Simulation summary

SrBaOsO$_{4}$ (strontium barium osmium oxide) (space group I4mm, no. 107); MACE-MPA-0 (machine-learned potential) (remark: without LO-TO splitting); ω$_{max}$(Γ) 660 1/cm
GaAl$_{2}$B$_{2}$N$_{5}$ (space group Cm, no. 8), [001] axis strained uniaxially by +1%; DFT-LDA (remark: doubtful); hole effective mass m$_{h}$* harmonically averaged over directions 0.812 m_e
Mn$_{3}$Ir$_{2}$Al$_{3}$ intermetallic (space group P-6m2, no. 187); DFT (PBEsol) (remark: doubtful: it includes the strain energy of another functional's geometry); formation enthalpy -0.3 eV atom⁻¹
NaCl-type LaN; PET-OMat-S (machine-learned potential); formation enthalpy -1.4 eV atom⁻¹ [observed: formation enthalpy = -302 kJ/mol (rock salt)]